Computed values

| Compound | Space group | System | Method | Remark | Substitution energy [eV] |
|---|---|---|---|---|---|
| Ir7Sc4Ge6 | Im-3m | Ge-site Si (Si_Ge), 1 of 12 replaced | HSE06 | - | -0.63 |
| Sn3HfS2Se6 | P2/m | S-site P (P_S), 1 of 4 replaced | HSE06+D3(BJ) | doubtful: it includes the strain energy of another functional's geometry | 2.37 |
| ordered Ge0.75Si0.25 | R3m | Ge-site Pb (Pb_Ge) (site 4 of 12), 1 of 36 replaced | PBEsol | doubtful: it relaxed to a cell whose proportions differ from the given one's by over 8% | 1.02 |
| Mn5Si3-type Zr5Si3 | P63/mcm | Fe substituting for Zr (8-fold site), 1 in 20 | MACE-MPA-0 (machine-learned potential) | - | 1.17 |